Simulation summary

r²SCAN predicts that PbSnNi₄Yb₂ (P4/mmm) has a volumetric mass density of 10.88 g/cm^3, an average nearest-neighbor distance ⟨dNN⟩ of 2.695 Å, an average distance from Sn to its 8 nearest neighbors of 2.616 Å and an average distance from Pb to its 8 nearest neighbors of 2.782 Å.
DFT-LDA gives Ge substituting for Al in ZnInAlTe4 (I-4) (1 in 5) a total spin moment ms of the cell of 0.952 μB and a maximum local spin moment of 0.177 μB.